DFT results

When a selenium-on-gallium substitution in IGZO [R3m] (sublattice concentration 1/4) is calculated with TM, the total spin moment per cell is 0.999 μ_B and the largest local spin magnetic moment μ_spin is 0.405 μ_B.
We ran r2SCAN meta-GGA on Al4 Au1 Sc5 [P4/mmm] (remark: doubtful) and found that its near-Fermi-level density of states (DOS, window half-width ≈ 0.2 eV) is 0.597 states/eV per atom.